First-principles data

| Formula | Symmetry | Case | Theory | Remark | Formation energy [eV per atom] |
|---|---|---|---|---|---|
| ordered W$_{0.75}$Mo$_{0.25}$Se$_{1.5}$Te$_{0.5}$ | P3m1 | - | MACE-MPA-0 (machine-learned potential) | doubtful: it includes the strain energy of another functional's geometry | -0.4 |
| FeNi | P4/nmm | started as Cmme | LDA | doubtful: it includes the strain energy of another functional's geometry | 0.1 |
| FeCo2Ni | Cmmm | - | LDA | doubtful: it includes the strain energy of another functional's geometry | 0.1 |
| Ga$_3$N$_2$As | I$\bar{4}$m2 | - | PBEsol | - | -0.3 |